At the r2SCAN+U level, the (01-12) surface of Fe2F9 in R32 (remark: may be polar) shows a surface energy per unit area of 0.34 J m⁻².